With r2SCAN+rVV10, we obtain for Ba4BiS2 in Cmcm, orthorhombic a NN Ba–S separation of 3.08 angstrom and a NN Ba–Bi separation of 3.51 angstrom. Calculations on CaRhF6 in P312, trigonal with r2SCAN yield a NN Rh–F separation of 1.91 angstrom and a NN Ca–F separation of 2.27 angstrom. With r2SCAN, we obtain for Cu4AuBi in F-43m a NN Cu–Cu separation of 2.50 angstrom, a NN Cu–Au separation of 2.95 angstrom and a NN Cu–Bi separation of 2.95 angstrom. With r2SCAN, we obtain for LiTl2IrO6 in C2/m, monoclinic a NN Ir–O separation of 1.93 angstrom, a NN Li–O separation of 2.07 angstrom and a NN Tl–O separation of 2.16 angstrom.